{"compound": "oxygen interstitial near the heterointerface of an amorphous Al₂O₃ film on amorphous InGa₃Zn₂O₈", "system": "1.6 Å into the amorphous InGa3Zn2O8 from interface 2, bonded to 1 O at charge +2, bonded to 2 Ga + 1 Zn at charge -2", "method": "TASK", "remark": "one site in one model; a metastable level in HSE06; includes a wider rearrangement of the stack; the same calculation in HSE06 missed its lab check", "transition level above valence band of amorphous InGa3Zn2O8 (0/-1) [eV]": 1.09}
{"compound": "H-decorated O vacancy near the interface of amorphous HfO₂ on amorphous InGa₃Zn₂O₈", "system": "1.4 Å into the amorphous InGa3Zn2O8 from interface 1", "method": "TASK", "remark": "one site in one model; one charge is only metastable; the glass itself may hold the carrier; the passivant doesn't stay bonded at the defect; includes a wider rearrangement of the stack; its depth differs with its charge; the same calculation in HSE06 missed its lab check", "transition level above valence band of amorphous InGa3Zn2O8 (+3/+2) [eV]": 3.35}